Task: estimate the ωB97X-D3(BJ) result for the gas-phase ligand exchange Cu(dmap)2 + SiH(CH3)3 → CuH(dmap) + Si(CH3)3(OCH(CH2N(CH3)2)(CH3)) (dmap: 1-dimethylamino-2-propoxide).
Answer: Cu-H distance (new bond in the first product) 1.52 Å, Cu-H Mayer bond order (new bond in the first product) 0.94, Hirshfeld charge on the Cu in the first product 0.47 e, Si-O distance (new bond in the second product) 1.66 Å, Si-O Mayer bond order (new bond in the second product) 1.11 and Hirshfeld charge on the Si in the second product 0.43 e